First-principles data

surface-bound Zn(C2H5)(acac) on Rh(111), acac: acetylacetonate | RPBE//rev-vdW-DF2 (remark: the same calculation in rev-vdW-DF2 missed its lab check) | ΔE_ads (negative for stable adsorption) 0.16 eV | E_form using solid Zn and CH4, H2O and H2 gases as references 7.95 eV
amorphous SiO2 with F (rearranged, 0.7 O replaced per nm², 2 F added per O removed), 1.45 nm^2 surface supercell | RPBE//r2SCAN+rVV10 (remark: one patch of a glass that a learned potential made) | change in vacuum level on surface modification, aligned to the potential in the slab interior -0.01 eV
gaseous MoCl4(OEt), name: tetrachloro(ethoxo)molybdenum | binary-encounter-Bethe (BEB) theory on Hartree-Fock orbitals with an ωB97M-V threshold (remark: not checked against measurements; its ionization threshold is unsure; Hartree-Fock's electronic state may differ from DFT's) | k_iz (Maxwellian, T_e = 2 eV) 3.5e-16 m³/s | k_iz (Maxwellian, T_e = 3 eV) 3.3e-15 m³/s | k_iz (Maxwellian, T_e = 5 eV) 2.5e-14 m³/s | k_iz (Maxwellian, T_e = 10 eV) 1.4e-13 m³/s
SiO2 on the polar faces of 4H-SiC (model 4), O atom (bonded to 2 Si at 1.64 to 1.65 Å with an angle of 130°; 2.8 Å from the defect's centre; 0.8 Å into the amorphous SiO2 from the interface at the Si face (0001) of 4H-SiC) at a C dangling bond (backed by three C, a C on a Si site of the top layer) with added OH (charge 0; 0.2 Å into the amorphous SiO2 from the interface at the Si face (0001) of 4H-SiC) in a stack | PBEsol ΔSCF on HSE06 geometries (remark: atoms' shifts narrowly missed their lab check; one small model of the interface) | O 1s CLS vs. mean BE inside defect-free a-SiO2 -0.74 eV | initial-state part of ΔE_B(O 1s) w.r.t. the mean E_B of interior sites in amorphous SiO2 with the defect absent -0.03 eV | screening contribution to the O 1s binding-energy shift with respect to the average inside the a-SiO2 without the defect -0.71 eV
2H-MoS2 (P63/mmc), N on S's site next to a vacancy of S, 2H polytype, at the measured lattice, charge +1 | r2SCAN (remark: such values missed their lab check, which had only other elements) | initial-state contribution to the Mo 3d XPS binding-energy shift from the pristine crystal, averaged over 3 atoms 1.9 Å from the defect centre 0.63 eV | initial-state contribution to the S 2p XPS binding-energy shift from the pristine crystal, averaged over 6 atoms 3.3 Å from the defect centre 0.47 eV | initial-state contribution to the S 2p XPS binding-energy shift from the pristine crystal, averaged over 6 atoms 3.7 Å from the defect centre 0.50 eV
Os2Al3 (I4/mmm) | RPBE (remark: not checked against measurements) | electron-phonon coupling parameter 0.243 | λ_tr (∥ a) 0.255 | λ_tr along the c axis 0.258 | ω_log 18.4 meV
surface reaction IrCl(CO)2(ads) → IrCl(CO)(ads) + CO(ads) on Ir(111) at an initial CO coverage of 3.9 nm⁻², 1.03 nm² cell | harmonic transition-state theory on optB88-vdW//rev-vdW-DF2 (remark: the same calculation in rev-vdW-DF2 missed its lab check on clean surfaces' barriers; the barrier may be too high, as the path starts above the reactants' lowest state) | 200 °C forward rate constant, log10(k/s⁻¹) 7.8 | 300 °C forward rate constant, log10(k/s⁻¹) 8.7 | 400 °C forward rate constant, log10(k/s⁻¹) 9.3 | log10 of the reverse rate constant in s⁻¹ at 300 °C, per site at unit coverages 7.8
clean TiN (100) facet, H2 adsorbed on a full inhibitor layer of acetylacetone (enol) (bound by Hacac → C5H7O2* + ½ H2; 3.4 per nm²), simulation cell cross-section 1.78 nm² | RPBE//r2SCAN+rVV10 (remark: r2SCAN+rVV10 missed its lab check on layers' densities and losses) | energy change on adsorption of the intact molecule (negative if bound) 0.22 eV
amorphous InGaZnO4 (cooled at 3 K/ps), In atom (bonded to 6 O; 2.74 Å from the defect) at interstitial H (charge +1; as a hydroxyl; nearest metals Zn at 2.3 Å, In at 2.7 Å, In at 2.7 Å, In at 2.8 Å and Zn at 3.0 Å) | LAK on r2SCAN geometries (remark: such values missed their lab check, which had only other elements; a learned potential made the glass) | ¹¹⁵In NMR quadrupolar coupling parameter C_Q 122 MHz
reaction between an adsorbed hydrogen atom and adsorbed Ru(CH3CH(CH2)CH3)Cl3 yielding surface-bound RuCl3 and CH3CH(CH3)CH3 on the aluminum-terminated RuAl(100) surface | harmonic transition-state theory on optB88-vdW//rev-vdW-DF2 (remark: the same calculation in rev-vdW-DF2 missed its lab check on barriers; a lower minimum lies just before the saddle) | lg(k_f/s⁻¹) at 200 °C, site-normalised, unit coverages 8.8 | lg(k_f/s⁻¹) at 300 °C, site-normalised, unit coverages 9.6 | lg(k_f/s⁻¹) at 400 °C, site-normalised, unit coverages 10.2
gas-phase reaction SiH4 + H2S → SiH3(SH) + H2 | r2SCAN-D4//PBE0-D3(BJ) (remark: not checked against measurements) | reaction enthalpy ΔH_r at T = 298 K -41.3 kJ/mol
N on O's site near the interface of amorphous Al2O3 on bixbyite In2O3(001), 7.2 Å into the bixbyite In2O3 from interface 1 | HSE06 (remark: one site in one model; this method missed its lab check) | E(+2/0) − E_V in bixbyite In2O3 1.59 eV | E(0/-1) − E_V in bixbyite In2O3 1.88 eV
magnesium- and fluorine-doped TiO2 anatase (1 Mg in place of titanium and 2 F in place of oxygen in 8 formula units), energetically preferred among sampled configurations, mechanically free | LDA (remark: the same calculation in r2SCAN+rVV10 missed its lab check; these methods wrongly put other TiO2 phases below rutile) | relative energy (rutile = 0) 26.5 meV per formula unit
Si-O bond breaking by H2O in the water-solvated Si(OSiH3)2Cl-OSiH3 cluster model of SiO2, +3 explicit H2O, pure H2O, associative | PBE0-D3(BJ)/SMD//B3LYP-D4 (remark: this method missed its lab check) | ΔG of the reactant complex vs. separated reactants (25 °C) 26.6 kJ/mol | ΔG of TS1 for Si-O bond formation at 25 °C with respect to the separate reactants 53.4 kJ/mol | relative free energy ΔG of the adduct IM1 at 25 °C (separated reactants taken as zero) 41.9 kJ/mol | G(TS2) − G(separated reactants) for H transfer at 25 °C 64.5 kJ/mol | ΔG(separated reactants → adduct Int2) at 25 °C 56.8 kJ/mol | Int3 adduct free energy vs. free reactants (25 °C) 51.7 kJ/mol
zinc-blende indium arsenide, substitutional phosphorus on the arsenic site, neutral charge state | PBEsol (remark: the host's gap nearly or wholly closes in this functional) | direction-independent on-site spring constant k of phosphorus 9.3 eV/Å²
gas-phase reaction Hf(OMe)3(OtBu) → Hf(OMe)3 + OtBu | a collision-limit estimate on ωB97M-V//PBE0-D3(BJ) (remark: not checked against measurements) | log10(k∞,max/s⁻¹) at 200 °C -33.5 | log10(k∞,max/s⁻¹) at 300 °C -23.9 | log10(k∞,max/s⁻¹) at 400 °C -17.1
bare W(110) surface, Mo(CO)6 adsorbed on a full inhibitor layer of trimethylamine (bound by NMe3 → C3H8N* + ½ H2; 3.4 per nm²), simulation cell cross-section 1.48 nm² | r2SCAN+rVV10 | closest O···H contact, O of the molecule to H of an inhibitor 2.61 Å | vertical distance of the precursor's Mo above the undisturbed layer's highest heavy atom 3.5 Å | Bader charge of the adsorbate -0.21 e
atomic F adsorbed on GaN(0001), with three Cl for every four top Ga atoms, θ = 0.95 nm⁻² | r2SCAN+rVV10 (remark: the slab has an unscreened polarization field; at best metastable, as a reacted form is lower in r2SCAN+rVV10) | d_min(F_ads-Ga_surf) 1.78 Å
OH-terminated amorphous Al2O3 (7.2 OH nm⁻²), reaction [C4H12NSi]* + Mo(PhEt)2 → [C4H12NSi]Mo(PhEt)* + PhEt (Mo(PhEt)2 = bis(ethylbenzene)molybdenum) at a full inhibitor layer of bis(dimethylamino)dimethylsilane (bound by SiMe2(NMe2)2 + H* → SiC4H12N* + C2H7N; 1.8 per nm²), simulation cell cross-section 1.11 nm² | rev-vdW-DF2//r2SCAN+rVV10 (remark: not checked against measurements; one patch of a glass that a learned potential made; the slab has a lower form) | overall reaction energy, separated reactants to separated products 2.04 eV
SiF2I adsorbed on Si-terminated TaSi2(10-12) | optB88-vdW//rev-vdW-DF2 (remark: the same calculation in rev-vdW-DF2 missed its lab check) | formation energy relative to HF(g), SiH4(g), HI(g) and H2(g) -4.29 eV
interstitial metal atom, La, in organosilicate low-k dielectric (SiCOH) with [CH3]/[Si] = 2/3, ε_F = E_g/2, referenced to the VBM | r2SCAN+rVV10 on r2SCAN geometries (remark: not checked against measurements; the glass is a bond-switching model; a higher charge may be more stable) | most stable charge state 1 e
H-covered Si0.75Ge0.25(001)-2×1, strained to the lattice of Si (−1.0%), reaction SiH4(g) + H* → SiH3* + H2(g) (exchange with a surface group; the molecule's Si atom gives one of its own H atoms to the leaving group, and takes the surface's) at a surface Si atom, 2.36 nm² cell | r2SCAN+rVV10 (remark: one random arrangement of the alloy) | d(Si–Si) at the TS (bond formed) 3.61 Å | d(Si–H) at the TS (bond formed) 2.62 Å | d(H–H) at the TS (bond formed) 1.14 Å | TS bond length r(Si–H), shortest of 3 bonds broken in the reaction 1.49 Å | TS bond length r(Si–H), longest of 3 bonds broken in the reaction 1.65 Å | lower bound on the TS imaginary frequency 1072 cm^-1
HfO2 (Pca2₁), epitaxially strained to the (001) plane of the polar phase at -2% biaxial strain, in its own lowest-energy orientation | LDA (remark: not checked against measurements) | smallest pseudocubic lattice constant 4.878 Å | middle pseudocubic lattice parameter 5.079 Å | max(a_pc, b_pc, c_pc) 5.199 Å
amorphous form of Ga2O3, O atom (bonded to 3 Ga; 3.42 Å from the defect) at an O vacancy holding one H (charge -1; as H on metal; the missing O was bonded to 3 Ga; nearest metals Ga at 1.1 Å, Ga at 1.6 Å, Ga at 2.5 Å, Ga at 3.1 Å and Ga at 3.4 Å) | r2SCAN (remark: not checked against measurements; a learned potential made the glass; metals trap two of the electrons, and in HSE06 such forms are almost never as stable as charge +1; without the cell's charged background, about 0.2 eV higher per unit of positive charge; with the core hole its sign may differ) | ΔE_B(O 1s, initial state) with respect to the pristine-film O average 0.37 eV | initial-state O 1s core-level binding energy shift relative to the same atom in the defect-free structure 0.08 eV